[transition-state theory on HSE06-D3(BJ)//r2SCAN+rVV10 (no better than guessing on published processes)] bare Si(100), with buckled dimers (p(2×2)) versus amorphous Al2O3 with 7.2 OH per nm², initial uptake of SiH4 with no inhibitor, precursor at 10 Pa (remark: r2SCAN+rVV10 missed its lab check on sticking probabilities; first steps on ideal surfaces, not a film's selectivity; one patch of a glass that a learned potential made; the slab has a lower form; this approach missed its lab check on selectivity; uptake on Al2O3 is rough): number of orders of magnitude by which the uptake rate on bare Si exceeds that on Al2O3 at 400 °C = 4.6, number of orders of magnitude by which the uptake rate on bare Si exceeds that on Al2O3 at 500 °C = 4.0, number of orders of magnitude by which the uptake rate on bare Si exceeds that on Al2O3 at 600 °C = 2.7